Computed values

Calculations on HCN adsorbed on N/Ti-terminated TiN(100) with rev-vdW-DF2 yield a shortest bond from adsorbate C to surface Ti of 2.17 Å, a shortest bond from adsorbate N to surface Ti of 2.07 Å, a C-H bond length within the adsorbate of 1.10 Å and a C-N bond length within the adsorbate of 1.25 Å.